DFT results

Ru(0001), with a quarter layer of O in hcp hollows (2×2), C atom (bonded to 2 H and 2 C; 1.9 Å above the adsorbate-free surface's top heavy atom) of intact adsorbed butanal, coverage 0.99 per nm²
functional: r2SCAN on r2SCAN+rVV10 geometries
Bader atomic charge q(C) in the electronic ground state: 0.05 e
atoms-in-molecules (AIM) charge on C with the core vacancy present and its charge counted: -1.05 e
extra electrons in the adsorbate's Bader volumes with the core hole relative to the ground state (overestimate of charge transfer): 0.55